{"compound": "rhombohedral Bi", "space_group": "R-3m, No. 166", "system": "+1.6% isotropic strain within the (11-20) plane", "method": "HSE06", "calculated electronic band gap [eV]": 0.00, "experimental value": "unstrained Bi (R-3m): smallest direct gap 0.01 eV (semimetal, gap at L point, approximate)"}